When As on Se's site in antifluorite Na2Se (Fm-3m) is calculated with r2SCAN+rVV10 with HSE06 band edges, the zero phonon line (hole capture at charge -1) is 1.88 eV, the relaxation energy (hole capture at charge -1) is 0.49 eV, the mean phonon energy (hole capture at charge -1) is 25 meV, the lower bound on the Huang Rhys factor (hole capture at charge -1) is 19.8, the classical barrier to nonradiative capture (hole capture at charge -1) is 0.99 eV and the emission peak if radiative (hole capture at charge -1) is 1.39 eV.
When a self-trapped hole (STH) in Bi2GeO5 (#36) is calculated with DFT-r2SCAN, the trapping energy is 0.38 eV, the level above valence band is 1.16 eV and the distortion energy is 0.78 eV.
When dilute-limit Ni incorporation in full-Heusler Co2FeAl is calculated with DFT-r2SCAN (remark: it replaces Co; with a chemical potential of -0.45 eV for the replaced atom), the heat of solution from its element is -0.76 eV.
When the (11-20) surface of Ti3Rh2In3 (P-62m) (ending in 2 Rh over Ti and, on the other side, ending in 2 In over In) is calculated with DFT-r2SCAN, the mean surface energy is 1.62 J/m² and the mean tensile surface stress averaged over directions is 2.3 N/m.